First-principles data

| Formula | Symmetry | Case | Method | Remark | Result |
|---|---|---|---|---|---|
| monoclinic Hf6Al3CN2 | C2/m, monoclinic | - | PBEsol | - | density of states within about 0.4 eV of the Fermi level 0.319 states/eV per atom |
| tetragonal Rh5InAl4 | P4/mmm, tetragonal | - | TM | - | density of states within about 0.2 eV of the Fermi level 0.276 states/eV per atom |
| tetragonal LaCuP | I41md, tetragonal | - | PET-MAD-S 1.6 (machine-learned potential) | - | volume 20.0 Å³/atom |
| trigonal WTa2V3C3 | P3m1, trigonal | - | PBEsol | - | calculated band gap 0.00 eV |
| TiRu3C | Pm-3m | on the lattice of ZrRu3C | HSE06 | - | density of states within about 0.2 eV of the Fermi level 0.194 states/eV per atom |
| trigonal InGa2AlP4 | P3m1, trigonal | - | r2SCAN | - | lowest optical phonon at the zone centre (negative if imaginary) 54.65 cm⁻¹ |
| Ir2CoAl3 | P4/mmm | - | PBEsol | - | density of states within about 0.2 eV of the Fermi level 0.257 states/eV per atom; spin polarisation near the Fermi level 6.88 %; shear modulus (Hill average) 130.3 GPa; Young's modulus (Hill average) 328.3 GPa; elastic constant C11 380.3 GPa; elastic constant C12 148.6 GPa |
| tetragonal Sc4MoAl3 | I4/mmm, tetragonal | - | r2SCAN | - | resistivity at 300 K 32.6 μΩ cm |
| epsilon1-Cu3Ge | Pmmn | -1.5% uniaxial strain along [001] | PBEsol | - | density of states within about 0.2 eV of the Fermi level 0.267 states/eV per atom; energy relative to the unstrained cell 0.875 meV/atom; uniaxial stress, positive in tension -1.732 GPa |
| MoPd4 | R-3m | +1.5% biaxial strain in the (0001) plane | HSE06 | - | volume 15.2 Å³/atom |
| orthorhombic NbCuNi6 | Cmmm, orthorhombic | biaxially strained by -2% in the (001) plane | r2SCAN | - | lowest optical phonon at the zone centre (negative if imaginary) 102.2 cm⁻¹ |
| hexagonal Ti4Ga3 | P6/mmm, hexagonal | - | SCAN | - | volume 15.4 Å³/atom |
| tetragonal CuAgIn2S4 | I-4, tetragonal | - | PBEsol | - | shear modulus (Hill average) 20.74 GPa; Young's modulus (Hill average) 56.58 GPa; highest zone-centre vibration of the computed cell 314.9 cm⁻¹; energy of mixing from CuInS2 and AgInS2 in the I-42d structure 3.836 meV/atom; Poisson's ratio (Hill average) 0.364; longitudinal speed of sound in a polycrystal 4.432 km/s |
| tetragonal BaAl2Cd2 | I4/mmm, tetragonal | - | HSE06 | - | density of states within about 0.2 eV of the Fermi level 0.361 states/eV per atom; shear modulus (Hill average) 17.61 GPa; Young's modulus (Hill average) 46.52 GPa; elastic constant C11 79.90 GPa; elastic constant C12 9.40 GPa; elastic constant C13 36.00 GPa |
| Mg2CdZn2O5 | I-4m2 | - | HSE06 | - | bulk modulus 128 GPa |
| hexagonal SiSn | P63mc, hexagonal | - | HSE06 | without LO-TO splitting | highest zone-center phonon 360 cm-1 |
| triclinic SrCa3Pb2Sn2O12 | P1, triclinic | - | HSE06 | - | electron effective mass 0.42 m_e |
| tetragonal NaCd2AlSe4 | I-4, tetragonal | at a pressure of 2 GPa | HSE06 | - | calculated band gap 2.51 eV |
| monoclinic Ca2Ag3Ga | Cm, monoclinic | - | PBEsol | - | density of states within about 0.2 eV of the Fermi level 0.548 states/eV per atom; shear modulus (Hill average) 18.73 GPa; Young's modulus (Hill average) 50.80 GPa; Drude plasma energy (mean over directions) 4.003 eV; resistivity times mean free path, ρλ (mean over directions) 15.95 10⁻¹⁶ Ω m²; Poisson's ratio (Hill average) 0.356 |
| tetragonal LaScP2 | P4/mmm, tetragonal | - | PBEsol | - | volume 22.8 Å³/atom |
| monoclinic antimonic sulfide (Sb2S5) | C2/c, monoclinic | - | r2SCAN+D3(BJ)-ATM | - | volume 24.4 Å³/atom |
| rhombohedral MgAsO3 | R-3, rhombohedral | - | LDA | - | volume 10.4 Å³/atom |
| tetragonal LuMo2Si2 | I4/mmm, tetragonal | - | PBEsol | - | formation energy -0.49 eV/atom |
| CuGa3As2Se2 | P-4m2 | at 3 GPa | PBEsol | - | volume 21.2 Å³/atom |
| Cs2ScInI4Br2 | P-1 | - | LDA | doubtful | hole mass (harmonic mean over directions) 0.550 m_e |
| tetragonal oxygen difluoride (OF2) | I41/amd, tetragonal | at a pressure of 1 GPa | HSE06+D3 | - | volume 15.2 Å³/atom |
| CrB-type niobium monoboride | - | sheared by +4.5% between the [001] and [010] axes | HSE06 | - | lowest optical phonon at the zone centre (negative if imaginary) 220.9 cm⁻¹ |
| tetragonal Cd2SSe | P-4m2, tetragonal | - | evGW@r2SCAN | - | calculated band gap 1.93 eV |
| cubic Ag3Ga | Pm-3m, cubic | - | PET-OMAD-S (machine-learned potential) | - | longitudinal speed of sound in a polycrystal 3.591 km/s; transverse speed of sound in a polycrystal 1.487 km/s; elastic Debye temperature 197.4 K |
| orthorhombic Al3As2N | Cmc21, orthorhombic | - | AM05 | doubtful: it includes the strain energy of another functional's geometry | formation energy -0.64 eV/atom |
| trigonal GaAlBAs3 | P3m1, trigonal | - | r2SCAN+D3(BJ) | - | calculated band gap 0.56 eV |
| triclinic KYIn2I2Cl4 | P1, triclinic | - | PET-OMAD-S (machine-learned potential) | - | volume 35.4 Å³/atom |